Simulation summary

r2SCAN meta-GGA run on rhombohedral GeSi (R-3m), +1.5% (0001) biaxial strain finished: strain normal to the (0001) plane = -0.519 %
r2SCAN meta-GGA run on trigonal BiO6PbPt (P312), +1.2% (0001) biaxial strain finished: strain normal to the (0001) plane = -1.776 %